Computed values

Crystal & Space group & Method & Shear modulus G [GPa] & E [GPa] \\
\hline
Cs3As2Cl9 & P-3m1 & r2SCAN+rVV10 & 11 & 26 \\
In₈Ga₇Al₁₆RuO₄₈ & C2 & DFT (r2SCAN) & 61 & 157 \\